DFT results

formula; space group; case; functional; result
P; Cmce; -; DFT (LDA); lowest optical phonon at the zone centre (negative if imaginary) 89.19 cm⁻¹
Pt3CoGe2Si2; Pm; -; MACE-MPA-0 (machine-learned potential); lowest optical phonon at the zone centre (negative if imaginary) 53.79 cm⁻¹
Mg3AsH3; Pm-3m; -; PET-OMat-S (machine-learned potential); lowest optical phonon at the zone centre (negative if imaginary) -301.3 cm⁻¹
BSbO4; I-4; -; DFT-PBEsol; "lowest optical phonon at the zone centre (negative if imaginary) 169.2 cm⁻¹; mean electronic relative permittivity 3.521; long-wavelength refractive index (mean over directions) 1.876; birefringence (extraordinary less ordinary index) 0.043"
CdI2-type hafnium diselenide; -; +3% equibiaxial strain in (0001), other strain components zero; CHGNet 0.3.0+D3(BJ) (machine-learned potential); lowest optical phonon at the zone centre (negative if imaginary) 78.43 cm⁻¹
antimony trisulfide; C2/m; +3% equibiaxial strain in (001), other strain components zero; r²SCAN+D3(BJ); lowest optical phonon at the zone centre (negative if imaginary) 23.12 cm⁻¹
Ti12In2SnSi; P-6m2; -; MACE-MPA-0 (machine-learned potential); lowest optical phonon at the zone centre (negative if imaginary) 78.04 cm⁻¹
Ba3CaMg2B3O9F3; R3; -; SevenNet-0 (machine-learned potential); lowest optical phonon at the zone centre (negative if imaginary) 45.41 cm⁻¹
ZnCdTe2; P-4m2; +3.6% equibiaxial strain in (001), other strain components zero; PBEsol+D3(BJ)+U; lowest optical phonon at the zone centre (negative if imaginary) 44.84 cm⁻¹
GaTaC2; P6_3mc; -; SevenNet-l3i5 (machine-learned potential); lowest optical phonon at the zone centre (negative if imaginary) 69.81 cm⁻¹
aluminum diboride; P6/mmm; at the lattice parameters of MgB2; DFT-PBEsol; lowest optical phonon at the zone centre (negative if imaginary) 200.9 cm⁻¹
WMoTe4; -; ultrathin sheet, in-plane εxx = εyy = -1.6%; DFT-PBE; lowest optical phonon at the zone centre (negative if imaginary) 74.70 cm⁻¹
cuprous oxide; Pn-3m; +4.5% uniaxial deformation along [110]; MACE-MPA-0 (machine-learned potential); lowest optical phonon at the zone centre (negative if imaginary) 48.96 cm⁻¹
SnSi3C4; P-43m; -2.4% uniaxial deformation along [111]; DFT-PBEsol; "lowest optical phonon at the zone centre (negative if imaginary) 217.0 cm⁻¹; mean electronic relative permittivity 8.019; long-wavelength refractive index (mean over directions) 2.832"
GaAl2As2Bi; P3m1; -; DFT-PBEsol; lowest optical phonon at the zone centre (negative if imaginary) 37.33 cm⁻¹
Co2NiFe; I4/mmm; -; PET-OMat-S (machine-learned potential); lowest optical phonon at the zone centre (negative if imaginary) 191.6 cm⁻¹
ScAlN2; P3m1; -; DFT (r2SCAN); "lowest optical phonon at the zone centre (negative if imaginary) 213.1 cm⁻¹; mean electronic relative permittivity 5.393; long-wavelength refractive index (mean over directions) 2.322; birefringence (extraordinary less ordinary index) -0.013"
B2 PdAl; -; (110) plane strained biaxially by -0.5%; MEAM (force field); lowest optical phonon at the zone centre (negative if imaginary) 254.8 cm⁻¹
HgZn3S3Te; Cm; -; MACE-MPA-0 (machine-learned potential); lowest optical phonon at the zone centre (negative if imaginary) 29.79 cm⁻¹
tungsten disulfide; -; ultrathin sheet; PET-OMat-S+D3(BJ) (machine-learned potential); lowest optical phonon at the zone centre (negative if imaginary) 289.7 cm⁻¹
Sc4InAlN6; C2/m; -2% uniaxial deformation along [001]; DFT-PBE; lowest optical phonon at the zone centre (negative if imaginary) 119.6 cm⁻¹
MoCo2; P63/mmc; -; EAM (force field); lowest optical phonon at the zone centre (negative if imaginary) 40.66 cm⁻¹
CuPt-ordered Ga2PAs; -; +2% equibiaxial strain in (0001), other strain components zero; MACE-MPA-0 (machine-learned potential); lowest optical phonon at the zone centre (negative if imaginary) 73.77 cm⁻¹
tetragonal tungsten disilicide; I4/mmm; (001) plane strained biaxially by -1.2%; DFT-PBEsol; lowest optical phonon at the zone centre (negative if imaginary) 276.2 cm⁻¹
rhombohedral antimony; R-3m; sheared by +4.5% between the [0001] and [1-100] axes; DFT-PBEsol; lowest optical phonon at the zone centre (negative if imaginary) 73.67 cm⁻¹
α-tin monoxide; P4/nmm; (001) plane strained biaxially by +0.5%; PBE+D3(BJ); lowest optical phonon at the zone centre (negative if imaginary) 109.0 cm⁻¹
In5AlP4As2; Cm; -; PET-OMAD-S (machine-learned potential); lowest optical phonon at the zone centre (negative if imaginary) 49.08 cm⁻¹
GeBiSb3Se7; P3m1; -; DFT (LDA); lowest optical phonon at the zone centre (negative if imaginary) 21.58 cm⁻¹
In5AlAs6; Immm; -; PET-OMat-S (machine-learned potential); lowest optical phonon at the zone centre (negative if imaginary) -91.86 cm⁻¹
YPaO4; I4_1/amd; +4.5% equibiaxial strain in (001), other strain components zero; r²SCAN+D3(BJ); "lowest optical phonon at the zone centre (negative if imaginary) 36.65 cm⁻¹; mean electronic relative permittivity 5.061; long-wavelength refractive index (mean over directions) 2.250; birefringence (extraordinary less ordinary index) 0.012"
MnFe; P4/mmm; -; PET-OMat-S (machine-learned potential); lowest optical phonon at the zone centre (negative if imaginary) 187.1 cm⁻¹
hexagonal zirconium monophosphide; -; -; DFT-PBEsol; lowest optical phonon at the zone centre (negative if imaginary) 109.5 cm⁻¹